Simulation summary

RPBE gives the (110) facet of FeCo2B (iron cobalt boride) (space group Pnma) (remark: on (110), S next to Co and Fe, H to Fe) a RPBE activation energy for H2S* dissociation of 0.15 eV and an ETS for H2S dissociation in RPBE of -0.30 eV.